Crystal & Case & Functional & Remark & Result \\
\hline
t-ZrO$_2$ (001) slab in vacuum (P42/nmc, 6 cation layers) & hkl in the 3.6 × 3.6 × 5.2 Å cell setting, 2 H$_2$O/26 Å² adsorbed on each face & r2SCAN+rVV10 & not checked against measurements; the film left that phase as it relaxed, and what it became depends on the search & ⟨d$_M$–O⟩ for surface μ_2-O 2.03 angstrom; mean Bader charge of 2-coordinate oxygen at the surface -1.27 e; ⟨d$_M$–O⟩ for surface μ_3-O 2.09 angstrom; mean Bader charge of 3-coordinate oxygen at the surface -1.31 e; mean surface M–(μ_2-OH) distance 2.19 angstrom; mean Bader charge q$_B$ of surface OH species shared by 2 metal centres -0.70 e \\
fluorine-modified amorphous InGaZnO$_4$ (bare starting surface, 1.7 substitutions/nm², each replacing one O with 2 F) & lateral cell area of 1.16 nm² & r2SCAN+rVV10 & one patch of a glass that a learned potential made & N$_{broken}$ (back bonds, per cell) 0.0 \\